DFT results

Within revTPSS, the (010) face of monoclinic Pb4SnSSe4 in C2/m (6.4 Å thin film) (remark: doubtful: it includes the strain energy of another functional's geometry) is found to have a surface energy of 0.53 J m-2. Within r²SCAN, monoclinic MoGa5 in C2/c is found to have a DOS within ~0.4 eV of E_F of 0.249 states/eV per atom. A sheet of SnO in Pca21 (2 layers) was studied in r2SCAN+rVV10, where its ionization energy equals 5.37 eV. Experimentally, SnO (P4/nmm) has an ionisation energy of 4.65 eV (film, p-type, measured in air, photoelectron spectroscopy in air). The (100) face of tetragonal SrMgZnGa2 in I-4m2 (8.7 Å thin film) was studied in vdW-DF3-opt1 (remark: doubtful: it includes the strain energy of another functional's geometry), where its surface energy equals 1.00 J m-2.